Calculations on La2MnMoO6 [P2_1/c] with r2SCAN yield a max. atomic moment of 4.05 Bohr magnetons, a magnetization of 0.27 T and a magnetic energy difference ΔE = E_other − EFM (lowest-energy other order) of -46 meV per magnetic atom.

With HSE06+D3, we obtain for MgBrCl [P3m1] an average volume per atom of 23.5 Å³/atom.

In the lab, BaTiO3 (P4mm) shows a formation enthalpy of -394.8 kcal/mol. With HSE06, we obtain for rhombohedral BaTiO3 [R3m] a formation energy from the elements of -3.23 eV per atom.

With r2SCAN, we obtain for Ti4WSi3 [I4/mcm] an average volume per atom of 15.1 Å³/atom.